- low-density amorphous InGaZnO4 (5.24 g/cm³), hydroxyl's O at interstitial H (charge +1): r2SCAN (remark: such values missed their lab check; a learned potential made the glass; some sites aren't minima in HSE06; some sites include a lasting rearrangement of the glass) mean abs(C_Q) of ¹⁷O over 31 sites 6.30 MHz, smallest absolute ¹⁷O quadrupole coupling constant C_Q among 31 sites 5.01 MHz, 31-site maximum of the magnitude of C_Q = eQV_zz/h for O-17 7.56 MHz, site-to-site variation in the absolute ¹⁷O quadrupole coupling constant C_Q (1σ, 31 sites) 0.70 MHz, mean abs(C_Q) of ¹⁷O bonded to 1 Ga and 1 Zn (5 sites) 6.88 MHz, size of the quadrupole coupling C_Q of ¹⁷O (mean over the 4 sites where it's bonded to 2 In) 6.61 MHz
- a-In–Ga–Zn–O with cation ratio In:Ga:Zn = 2:2:1, O atom (of those within 4 Å) whose 1s level changes most at interstitial H (charge -1): HSE06 on r2SCAN geometries (remark: such values missed their lab check; a learned potential made the glass; some sites aren't minima in HSE06; some sites include a lasting rearrangement of the glass; most sites probably have a lower form) mean abs(C_Q) of ¹⁷O over 32 sites 4.22 MHz, smallest absolute ¹⁷O quadrupole coupling constant C_Q among 32 sites 1.47 MHz, 32-site maximum of the magnitude of C_Q = eQV_zz/h for O-17 6.42 MHz, site-to-site variation in the absolute ¹⁷O quadrupole coupling constant C_Q (1σ, 32 sites) 1.44 MHz, mean abs(C_Q) of ¹⁷O bonded to 2 In and 1 Ga (3 sites) 5.15 MHz, size of the quadrupole coupling C_Q of ¹⁷O (mean over the 3 sites where it's bonded to 3 In) 5.23 MHz
- indium gallium oxide (amorphous, 1 In per 5 Ga), O atom (of those within 4 Å) whose 1s level changes most at interstitial H (charge -1): r2SCAN (remark: such values missed their lab check; a learned potential made the glass; some sites include a lasting rearrangement of the glass; most sites probably have a lower form) mean abs(C_Q) of ¹⁷O over 8 sites 5.06 MHz, smallest absolute ¹⁷O quadrupole coupling constant C_Q among 8 sites 2.30 MHz, 8-site maximum of the magnitude of C_Q = eQV_zz/h for O-17 6.60 MHz, site-to-site variation in the absolute ¹⁷O quadrupole coupling constant C_Q (1σ, 8 sites) 1.26 MHz, size of the quadrupole coupling C_Q of ¹⁷O (mean over the 4 sites where it's bonded to 3 Ga) 5.61 MHz, mean abs(C_Q) of ¹⁷O bonded to 1 In and 2 Ga (3 sites) 5.25 MHz
- a-In–Ga–Zn–O with cation ratio In:Ga:Zn = 1:3:6, hydroxyl's O at interstitial H (charge +1): HSE06 on r2SCAN geometries (remark: such values missed their lab check; a learned potential made the glass; some sites aren't minima in HSE06; some sites include a lasting rearrangement of the glass) size of the quadrupole coupling C_Q of ¹⁷O (mean over the 3 sites where it's bonded to 3 Zn) 3.91 MHz
- a-In–Ga–Zn–O with cation ratio In:Ga:Zn = 2:1:1, hydroxyl's O at interstitial H (charge -1; with two electrons trapped on metals): LAK on r2SCAN geometries (remark: such values missed their lab check; a learned potential made the glass; most sites may ionize in a larger cell; some sites aren't minima in HSE06; most sites include a lasting rearrangement of the glass; most sites are probably less stable than at charge +1) mean abs(C_Q) of ¹⁷O bonded to 1 In and 1 Ga (4 sites) 5.50 MHz, size of the quadrupole coupling C_Q of ¹⁷O (mean over the 3 sites where it's bonded to 1 In, 1 Ga and 1 Zn) 6.04 MHz, mean abs(C_Q) of ¹⁷O bonded to 1 In and 2 Zn (3 sites) 4.30 MHz
- amorphous In-Ga-Zn oxide (In:Ga:Zn = 1:3:2), O atom (of those within 4 Å) whose 1s level changes most at an O vacancy (charge 0): HSE06 on r2SCAN geometries (remark: such values missed their lab check; a learned potential made the glass) mean abs(C_Q) of ¹⁷O over 18 sites 4.55 MHz, smallest absolute ¹⁷O quadrupole coupling constant C_Q among 18 sites 1.67 MHz, 18-site maximum of the magnitude of C_Q = eQV_zz/h for O-17 6.31 MHz, site-to-site variation in the absolute ¹⁷O quadrupole coupling constant C_Q (1σ, 18 sites) 1.36 MHz, mean abs(C_Q) of ¹⁷O bonded to 2 Ga and 1 Zn (4 sites) 5.21 MHz, mean abs(C_Q) of ¹⁷O bonded to 1 Ga and 3 Zn (3 sites) 3.46 MHz
- a-In–Ga–Zn–O with cation ratio In:Ga:Zn = 3:1:2, O atom (of those within 4 Å) whose 1s level changes most at an O vacancy (charge +2): LAK on r2SCAN geometries (remark: such values missed their lab check; a learned potential made the glass; some sites include a lasting rearrangement of the glass) mean abs(C_Q) of ¹⁷O over 21 sites 3.49 MHz, smallest absolute ¹⁷O quadrupole coupling constant C_Q among 21 sites 1.86 MHz, 21-site maximum of the magnitude of C_Q = eQV_zz/h for O-17 5.76 MHz, site-to-site variation in the absolute ¹⁷O quadrupole coupling constant C_Q (1σ, 21 sites) 1.14 MHz, size of the quadrupole coupling C_Q of ¹⁷O (mean over the 3 sites where it's bonded to 2 In, 1 Ga and 1 Zn) 3.04 MHz, mean abs(C_Q) of ¹⁷O bonded to 2 In and 2 Zn (3 sites) 2.64 MHz
- Ga2O3 with an amorphous structure, O atom (of those within 4 Å) whose 1s level changes most at interstitial H (charge -1): LAK on r2SCAN geometries (remark: such values missed their lab check; a learned potential made the glass; some sites aren't minima in HSE06; some sites include a lasting rearrangement of the glass; most sites probably have a lower form) mean abs(C_Q) of ¹⁷O over 16 sites 4.23 MHz, smallest absolute ¹⁷O quadrupole coupling constant C_Q among 16 sites 2.22 MHz, 16-site maximum of the magnitude of C_Q = eQV_zz/h for O-17 5.84 MHz, site-to-site variation in the absolute ¹⁷O quadrupole coupling constant C_Q (1σ, 16 sites) 0.99 MHz
- gallium zinc oxide (amorphous, 1 Ga per 1 Zn), O atom (of those within 4 Å) whose 1s level changes most at an O vacancy (charge 0): HSE06 on r2SCAN geometries (remark: such values missed their lab check; a learned potential made the glass) mean abs(C_Q) of ¹⁷O over 8 sites 4.56 MHz, smallest absolute ¹⁷O quadrupole coupling constant C_Q among 8 sites 2.78 MHz, 8-site maximum of the magnitude of C_Q = eQV_zz/h for O-17 6.54 MHz, site-to-site variation in the absolute ¹⁷O quadrupole coupling constant C_Q (1σ, 8 sites) 1.30 MHz
- a-In–Ga–Zn–O with cation ratio In:Ga:Zn = 5:1:6, O atom (of those within 4 Å) whose 1s level changes most at an O vacancy holding one H (charge -1; with two electrons trapped on metals): HSE06 on r2SCAN geometries (remark: such values missed their lab check; a learned potential made the glass; most sites may ionize in a larger cell; some sites aren't minima in HSE06; some sites include a lasting rearrangement of the glass; most sites are probably less stable than at charge +1) mean abs(C_Q) of ¹⁷O over 12 sites 3.47 MHz, smallest absolute ¹⁷O quadrupole coupling constant C_Q among 12 sites 1.63 MHz, 12-site maximum of the magnitude of C_Q = eQV_zz/h for O-17 5.41 MHz, site-to-site variation in the absolute ¹⁷O quadrupole coupling constant C_Q (1σ, 12 sites) 1.19 MHz
- a-In–Ga–Zn–O with cation ratio In:Ga:Zn = 3:1:1, hydroxyl's O at an O vacancy holding two H (charge +2): r2SCAN (remark: such values missed their lab check; a learned potential made the glass) mean abs(C_Q) of ¹⁷O over 4 sites 5.45 MHz, smallest absolute ¹⁷O quadrupole coupling constant C_Q among 4 sites 4.66 MHz, 4-site maximum of the magnitude of C_Q = eQV_zz/h for O-17 6.08 MHz, site-to-site variation in the absolute ¹⁷O quadrupole coupling constant C_Q (1σ, 4 sites) 0.71 MHz
- a-In–Ga–Zn–O with cation ratio In:Ga:Zn = 10:1:1, O atom (of those within 4 Å) whose 1s level changes most at interstitial H (charge -1): HSE06 on r2SCAN geometries (remark: such values missed their lab check; a learned potential made the glass; some sites include a lasting rearrangement of the glass; most sites probably have a lower form) size of the quadrupole coupling C_Q of ¹⁷O (mean over the 3 sites where it's bonded to 4 In) 1.91 MHz